Computed values

| Formula | Case | Theory | Length of the new Al-Al bond in the product [Å] | Length of the new C-Al bond in the product [Å] |
|---|---|---|---|---|
| bare AlN(0001) with a (2×2) Al adatom reconstruction | reaction Al(CH3)3(g) → Al(CH3)2* + CH3* (dissociative adsorption; Al(CH3)2 goes to the Al rest atom and CH3 to the Al adatom) at an adatom and the nearest rest atom (bare Al and bare Al), lateral cell size 1.00 nm² | r²SCAN+rVV10 | 2.99 | 1.97 |